Crystal & Symmetry & System & Functional & Magnetic moment [Bohr magnetons per atom] \\
\hline
CrAl3 & - & (0001) slab, ~9 Å thick, outermost Al replaced by In & r2SCAN & 0.8 \\
CoPt4 & I4/m & - & HSE06 & 0.8 \\